DFT results

v2-sregTM gives a neutral H interstitial in ZrIn3 [I4/mmm] (36-atom cell) a DOS near EF (about ±0.4 eV) of 0.346 states/eV per atom. DFT-PBEsol gives Al5Ag3 [Cm] a bulk modulus B of 99 GPa. DFT-r2SCAN gives Al substituting for Mg in Ca4MgAu [F-43m] (1 in 4) a ΔE_sub of -0.25 eV. MACE-MPA-0 (machine-learned potential) gives Cd4S3Se [Pmn21] a V/N of 27.2 Å3/atom. DFT (LDA) predicts that the (100) face of HgCd2SSe2 [I-4m2] (4.3 Å thick film) has an electron affinity χ of 4.27 eV. DD-RSH-CAM predicts that a Nd(La) center in rhombohedral GaLaO3 [R-3c] (25% Nd doping) has a computed HOMO-LUMO gap of 6.859 eV, a net magnetic moment of the simulation cell (spin only) of 3 Bohr magnetons and a maximum spin magnetic moment on a single atom of 2.924 Bohr magnetons. DFT (LDA) gives Li3Zn5Ag6 [Amm2] a DOS near EF (about ±0.4 eV) of 0.284 states/eV per atom. MEAM (force field) predicts that the (100) face of CuNi [Pnma] (10.5 Å thick film) has a γ_surf of 1.58 J/m^2. PET-OMAD-S (machine-learned potential) predicts that Rh5Ti [Cmmm] has a G_VRH of 146.3 GPa, a Young's modulus (Voigt–Reuss–Hill average) of 367.0 GPa, a Poisson's ratio from the Hill-averaged bulk and shear moduli of 0.255, a polycrystalline longitudinal elastic wave velocity vl of 6.239 km/s, a vt (polycrystal) of 3.580 km/s and an elastic Debye temperature θD of 495.5 K. r2SCAN-L gives Ca2Zn4Ga3Al [C222] a DOS near EF (about ±0.4 eV) of 0.333 states/eV per atom. HISS gives the (101) face of CuAg2 [P4/nmm] (8.2 Å thick film) a computed E_gap of 0.00 eV. PET-MAD-S 1.6 (machine-learned potential) predicts that Sc4GeBiTe2 [P2/m] has a bulk modulus B of 60 GPa.